- MnFeCo2 in Fm-3m: the calculation of magnetocrystalline anisotropy (cubic symmetry alone, to second order) self-consistent r2SCAN magnetocrystalline anisotropy constant K 0.00 MJ/m³, MCA energy per magnetic atom calculated self-consistently with r²SCAN 0.000 meV, magnetocrystalline anisotropy field from self-consistent r2SCAN calculations 0.0 T, theoretical maximum BH product from self-consistent r2SCAN calculations 0 kJ/m³, self-consistent r2SCAN magnetic hardness parameter 0.00
- Hf2Co17 in R-3m: r2SCAN with spin-orbit coupling, self-consistent self-consistent r2SCAN magnetocrystalline anisotropy constant K 0.50 MJ/m³, MCA energy per magnetic atom calculated self-consistently with r²SCAN 0.042 meV
- FeMoTa4 in #123: r2SCAN with spin-orbit coupling, self-consistent self-consistent r2SCAN magnetocrystalline anisotropy constant K 1.65 MJ/m³, MCA energy per magnetic atom calculated self-consistently with r²SCAN 1.007 meV